Simulation summary

When ZrHf$_{3}$O$_{8}$ in Pm is calculated with PBEsol, the volume is 9.7 Å³/atom.
When Cs$_{2}$N$_{3}$Cl in P4/mbm is calculated with HSE06, the volume is 27.1 Å³/atom.